formula  symmetry  case  method  valence band maximum below the vacuum level [eV]
langasite-type strontium tantalum gallium silicate  -  (10-10) surface plane  r²SCAN  6.1
Si<sub>3</sub>As<sub>4</sub>  I-42m, No. 121  (001) surface plane  r²SCAN+rVV10  5.2
Mg<sub>2</sub>CdTe<sub>3</sub>  Cc, No. 9  (010) surface plane  r²SCAN  6.0
K<sub>2</sub>AgBiCl<sub>6</sub>  Fm-3m, No. 225  (311) surface plane  r²SCAN+rVV10  5.7
InSiO3  P-31m  (10-10) surface  r²SCAN  7.9
magnesium selenite  C2/c, No. 15  (100) surface plane  r²SCAN  6.3
rubidium niobate  P-1, No. 2  (010) surface plane  r²SCAN  4.0
calcium metaborate  Pbcn, No. 60  (001) surface plane  r²SCAN  6.5